- thermal atomic layer deposition of W on W(110) using W(CH$_3$)$_6$, O$_2$ and H$_2$, pulsed in that order, doses: 10 Pa for 2 s then 100 Pa for 10 s then 100 Pa for 10 s, with 5 s purges: a mean-field microkinetic model on optB88-vdW//rev-vdW-DF2 (worse than guessing on published processes) (remark: this model missed its lab check; the model has no sink for the precursor's carbon, so any that stays limits growth; saturation is unsure, as dense layers rebuild the surface; self-limited growth, with solid W17O47 favoured) net W growth per cycle (100 °C) 2.2 atoms/nm², net W growth per cycle (200 °C) 2.4 atoms/nm²